| Formula | Symmetry | Case | Functional | Remark | Result |
|---|---|---|---|---|---|
| Fe2NiAl3 | P4/mmm | Cd substituting for Al (next to 6 Al and 8 Fe), 1 in 12 | AM05 | - | electronic density of states near the Fermi level (within about 0.4 eV) 0.836 states/eV per atom; degree of spin polarisation around EF -40.35 %; M_tot per cell 4.48 μB; maximum spin magnetic moment on a single atom 0.604 μB |
| monoclinic V3MgO4F4 | Pm | - | r2SCAN0 | - | maximum spin magnetic moment on a single atom 1.858 μB |
| monoclinic Zn4Hg2SeTe5 | Cm | Al_Hg center (next to 2 Se and 2 Te), substitution level 1/6 | r2SCAN meta-GGA | - | lattice parameter a 14.52 Å; b-axis lattice constant 4.390 Å; cell parameter along the c axis 12.39 Å; average nearest-neighbor distance at the 4-coordinate dopant site 2.565 Å; ΔV/V (per-atom volumes) -0.193 % |
| KLi2SbSe4 | I-42m | (100) surface, 3.5 Å film | mBEEF | - | VBM depth below vacuum 6.19 eV |
| Au4In3Sb3 | P3m1 | neutral Au vacancy (site 1 of 4), 30-atom cell, from the pure elements | r2SCAN-L | doubtful: it includes the strain energy of another functional's geometry | E_f 0.33 eV |
| hexagonal Ir3RuLa2 | P6_3/mmc | (10-10) face, t_film = 4.7 Å | r2SCAN meta-GGA | - | electronic density of states near the Fermi level (within about 0.2 eV) 1.089 states/eV per atom |
| trigonal Nb2Ta2CN3 | P-3m1 | (11-20) face, t_film = 7.7 Å | r2SCAN meta-GGA | - | E_vac − EF 4.05 eV |
| monoclinic InNa5S4 | P2_1/m | (100) face, t_film = 13.4 Å | DFT-LDA | - | EA 2.50 eV |